Simulation summary

ordered Sn0.5Si0.375Ge0.125 [P3m1, #156] was studied in PBEsol, where its average volume per atom equals 27 A^3/atom.
Within PBEsol, ScSbSe [P4/nmm, #129] is found to have an average volume per atom of 22 A^3/atom.